amorphous HfO2 surface bearing 6.7 OH groups per nm², reaction O-H* + EtI → O-C2H5* + HI (EtI = iodoethane), lateral cell area 1.19 nm², under 10 Pa of gas by transition-state theory on optB88-vdW//r2SCAN+rVV10 (remark: r2SCAN+rVV10 missed its lab check on sticking probabilities; one patch of a glass that a learned potential made; the saddle may be that of another motion) → Arrhenius parameter Ea for the rate constant from the adsorbed state at 250 °C 1.08 eV, log10 of the forward rate constant from the adsorbed state (s⁻¹) at 250 °C 1.6, decadic logarithm of the reverse reaction rate constant, k in s⁻¹, at 250 °C 7.3, log10 of the reaction probability per impingement at T = 250 °C -7.1
clean Cu(110), reaction H2 → H* + H*, lateral cell area 1.08 nm², under 10 Pa of gas by transition-state theory on rev-vdW-DF2//r2SCAN+rVV10 (remark: r2SCAN+rVV10 missed its lab check on barriers) → Arrhenius parameter Ea for the rate constant from the adsorbed state at 250 °C 0.43 eV, log10 of the forward rate constant from the adsorbed state (s⁻¹) at 250 °C 8.5, decadic logarithm of the reverse reaction rate constant, k in s⁻¹, at 250 °C 5.9, log10 of the reaction probability per impingement at T = 250 °C -6.5
clean (100)-oriented TiN surface, reaction [CH3O]* + Mo(NtBu)2(NMe2)2 → NMe2* + [CH3O]Mo(NtBu)2(NMe2) (Mo(NtBu)2(NMe2)2 = bis(tert-butylimido)bis(dimethylamido)molybdenum) at a full inhibitor layer of trimethoxy(propyl)silane (bound by Si(nPr)(OMe)3 → SiC5H13O2* + CH3O*; 1.7 per nm²), less one molecule per cell,, lateral cell area 1.78 nm², under 10 Pa of gas by transition-state theory on rev-vdW-DF2//r2SCAN+rVV10 (remark: not checked against measurements; from a constrained structure, not a true saddle; the constraint may raise the top; the products lie above the transition state; with estimated vibrations) → Arrhenius parameter Ea for the rate constant from the adsorbed state at 250 °C 0.74 eV, log10 of the forward rate constant from the adsorbed state (s⁻¹) at 250 °C 6.0, log10 of the reaction probability per impingement at T = 250 °C -14.5
amorphous SiO2 with 4.1 OH per nm², reaction O-H* + HfCl4 → O-HfCl3* + HCl at a full inhibitor layer of dichlorodimethylsilane (bound by SiMe2Cl2 + H* → SiC2H6Cl* + HCl; 2.8 per nm²), 1.45 nm² cell, gas at 10 Pa by transition-state theory on HSE06-D3(BJ)//r2SCAN+rVV10 (remark: not checked against measurements; one patch of a glass that a learned potential made; the slab has a lower form; with estimated vibrations) → Arrhenius parameter Ea for the rate constant from the adsorbed state at 250 °C 0.80 eV, log10 of the forward rate constant from the adsorbed state (s⁻¹) at 250 °C 5.4, decadic logarithm of the reverse reaction rate constant, k in s⁻¹, at 250 °C 9.7, Arrhenius activation energy for desorption of the gaseous product at 250 °C 0.32 eV, common logarithm of k_des in s⁻¹ for the volatile product at 250 °C 12.5, log10 of the reaction probability per impingement at T = 250 °C -6.2
amorphous TiO2 surface bearing 4.1 OH groups per nm², reaction C5H13O3Si* + H2 → C5H14O3Si + H* at a full inhibitor layer of trimethoxy(propyl)silane (bound by Si(nPr)(OMe)3 + H* → SiC5H13O2* + CH4O; 2.0 per nm²), lateral cell area 1.46 nm², under 10 Pa of gas by transition-state theory on rev-vdW-DF2//r2SCAN+rVV10 (remark: r2SCAN+rVV10 missed its lab check on layers' densities and losses; one patch of a glass that a learned potential made; with estimated vibrations) → Arrhenius parameter Ea for the rate constant from the adsorbed state at 250 °C 1.86 eV, log10 of the forward rate constant from the adsorbed state (s⁻¹) at 250 °C -6.7, decadic logarithm of the reverse reaction rate constant, k in s⁻¹, at 250 °C 12.0, log10 of the reaction probability per impingement at T = 250 °C -21.2
amorphous Si3N4 with 4.3 NH2 and 4.3 NH per 100 Å² of surface, reaction N-H* + Ru(EtCp)2 → N-Ru(EtCp)* + EtCpH (Ru(EtCp)2 = bis(ethylcyclopentadienyl)ruthenium) at a full inhibitor layer of butylamine (bound by BuNH2 → C4H11N*; 1.7 per nm²), lateral cell area 1.16 nm², under 10 Pa of gas by transition-state theory on optB88-vdW//r2SCAN+rVV10 (remark: not checked against measurements; an unconfirmed saddle; its edge-sharing tetrahedra may be unusually reactive; one patch of a glass that a learned potential made; the slab has a lower form; with estimated vibrations) → Arrhenius parameter Ea for the rate constant from the adsorbed state at 250 °C 2.31 eV, log10 of the forward rate constant from the adsorbed state (s⁻¹) at 250 °C -9.3, decadic logarithm of the reverse reaction rate constant, k in s⁻¹, at 250 °C 8.8, log10 of the reaction probability per impingement at T = 250 °C -15.7
clean W(110), reaction Hf(NMe2)4 → C8H23HfN4* + H* (by C-H scission; Hf(NMe2)4 = tetrakis(dimethylamido)hafnium) at a full inhibitor layer of isopropanol (bound by iPrOH → C3H7O* + ½ H2; 4.0 per nm²), less one molecule per cell,, lateral cell area 1.48 nm², under 10 Pa of gas by transition-state theory on r2SCAN+rVV10 (remark: not checked against measurements; from a constrained structure, not a true saddle; with estimated vibrations) → Arrhenius parameter Ea for the rate constant from the adsorbed state at 250 °C 0.73 eV, log10 of the pre-exponential factor for the reaction from the adsorbed state in s⁻¹ at 250 °C 8.5, log10 of the forward rate constant from the adsorbed state (s⁻¹) at 250 °C 1.5, decadic logarithm of the reverse reaction rate constant, k in s⁻¹, at 250 °C 2.3, log10 of the reaction probability per impingement at T = 250 °C -11.7
amorphous Al2O3 with 7.2 OH per nm², reaction Mo(C6H6)2 → Mo(C6H6)* + C6H6, 1.11 nm² cell, gas at 10 Pa by transition-state theory on HSE06-D3(BJ)//r2SCAN+rVV10 (remark: r2SCAN+rVV10 missed its lab check on sticking probabilities; a higher saddle may lie on the way; a lower path may exist; an upper limit; one patch of a glass that a learned potential made; the slab has a lower form) → Arrhenius parameter Ea for the rate constant from the adsorbed state at 250 °C 1.78 eV, log10 of the forward rate constant from the adsorbed state (s⁻¹) at 250 °C -3.7
bare Ru(0001), reaction Ru(EtCp)(dmpd) → C14H19Ru* + H* (by C-H scission; Ru(EtCp)(dmpd) = (2,4-dimethylpentadienyl)(ethylcyclopentadienyl)ruthenium) at a full inhibitor layer of 3-hexyne (bound by hexyne → C6H9* + ½ H2; 3.2 per nm²), less one molecule per cell,, 1.57 nm² cell, gas at 10 Pa by transition-state theory on r2SCAN+rVV10 (remark: not checked against measurements; an unconfirmed saddle; with estimated vibrations) → Arrhenius parameter Ea for the rate constant from the adsorbed state at 250 °C 0.98 eV, log10 of the pre-exponential factor for the reaction from the adsorbed state in s⁻¹ at 250 °C 14.0, log10 of the forward rate constant from the adsorbed state (s⁻¹) at 250 °C 4.5, decadic logarithm of the reverse reaction rate constant, k in s⁻¹, at 250 °C 8.2, log10 of the reaction probability per impingement at T = 250 °C -9.4
hydroxylated monoclinic ZrO2 (-111) surface with a bridging OH density of 4.5 nm⁻², reaction O-H* + Ru(EtCp)2 → O-Ru(EtCp)* + EtCpH (Ru(EtCp)2 = bis(ethylcyclopentadienyl)ruthenium) at a full inhibitor layer of butanal (bound by butanal + H* → C4H9O*; 3.0 per nm²), less one molecule per cell,, lateral cell area 1.33 nm², under 10 Pa of gas by transition-state theory on HSE06-D3(BJ)//r2SCAN+rVV10 (remark: not checked against measurements; an unconfirmed saddle; with estimated vibrations) → Arrhenius parameter Ea for the rate constant from the adsorbed state at 250 °C 2.66 eV, log10 of the forward rate constant from the adsorbed state (s⁻¹) at 250 °C -13.1, log10 of the reaction probability per impingement at T = 250 °C -20.0
Si(100)-(2×1), with one H on each dimer atom, reaction Si-H* + Mo(NMe2)4 → Si-Mo(NMe2)3* + HNMe2 (Mo(NMe2)4 = tetrakis(dimethylamido)molybdenum), 1.18 nm² cell, gas at 10 Pa by transition-state theory on r2SCAN+rVV10 (remark: this method missed its lab check on sticking probabilities; a higher saddle may lie on the way; an electron probably moves on adsorption) → Arrhenius parameter Ea for the rate constant from the adsorbed state at 250 °C 0.69 eV, log10 of the pre-exponential factor for the reaction from the adsorbed state in s⁻¹ at 250 °C 13.3, log10 of the forward rate constant from the adsorbed state (s⁻¹) at 250 °C 6.6
AlN(0001), with NH2 on three in four of the top Al atoms and NH3 on the rest, carrying the product of Mo(CO)6 → Mo(CO)5* + CO, reaction Mo(CO)5* + H2 → Mo(CO)5(H2) (which leaves the surface), lateral cell area 1.00 nm², under 10 Pa of gas by transition-state theory on optB88-vdW//r2SCAN+rVV10 (remark: not checked against measurements; the polar slab has an unscreened field) → Arrhenius parameter Ea for the rate constant from the adsorbed state at 250 °C 0.93 eV, log10 of the forward rate constant from the adsorbed state (s⁻¹) at 250 °C 2.4, decadic logarithm of the reverse reaction rate constant, k in s⁻¹, at 250 °C 8.9, log10 of the reaction probability per impingement at T = 250 °C -9.2
amorphous Ta2O5 surface bearing 4.7 OH groups per nm², reaction O-H* + HfCp2Me2 → O-Hf(C5H5)2Me* + CH4 (HfCp2Me2 = bis(cyclopentadienyl)dimethylhafnium), lateral cell area 1.27 nm², under 10 Pa of gas by transition-state theory on ωB97M-V//r2SCAN+rVV10 (remark: r2SCAN+rVV10 missed its lab check on sticking probabilities; one patch of a glass that a learned potential made; the saddle covers only part of the step; the slab has a lower form) → Arrhenius parameter Ea for the rate constant from the adsorbed state at 250 °C 0.47 eV, log10 of the forward rate constant from the adsorbed state (s⁻¹) at 250 °C 7.9, decadic logarithm of the reverse reaction rate constant, k in s⁻¹, at 250 °C -10.8, log10 of the reaction probability per impingement at T = 250 °C 0.0
clean Mo(110), reaction [C3H5O]* + MoCl5 → Cl* + [C3H5O]MoCl4* at a full inhibitor layer of acetone (bound by acetone → C3H5O* + ½ H2; 4.6 per nm²), lateral cell area 1.54 nm², under 10 Pa of gas by transition-state theory on rev-vdW-DF2//r2SCAN+rVV10 (remark: not checked against measurements; each molecule is taken to wait as the bound ion; from a constrained structure, not a true saddle; the adsorbed precursor is ionized, so this holds only at about one per cell; the top may be a constrained point on the way into the layer; with estimated vibrations) → Arrhenius parameter Ea for the rate constant from the adsorbed state at 400 °C 0.37 eV, log10 of the forward rate constant from the adsorbed state (s⁻¹) at 400 °C 9.2, log10(r_fwd / s⁻¹) per site at 400 °C, reverse reaction neglected 4.1